r²SCAN run on Si₂Ti (space group Fddd), Ir-for-Si substitution, axes labelled so that c > b > a (remark: not checked against measurements) finished: formation energy relative to the most stable Ir site in the extreme Ti-rich limit, where a native defect has zero formation energy = 0.00 eV, formation energy relative to the most stable Ir site in the extreme Si-rich limit, where a native defect has zero formation energy = 4.90 eV, formation energy relative to the most stable Ir site, at the midpoint of the chemical potential range = 2.15 eV
RPBE run on Al₂Cu (space group I4/mcm), Ir-for-Al substitution (remark: not checked against measurements) finished: formation energy relative to the most stable Ir site in the extreme Cu-rich limit, where a native defect has zero formation energy = 0.85 eV, formation energy relative to the most stable Ir site in the extreme Al-rich limit, where a native defect has zero formation energy = 1.98 eV, formation energy relative to the most stable Ir site, at the midpoint of the chemical potential range = 1.42 eV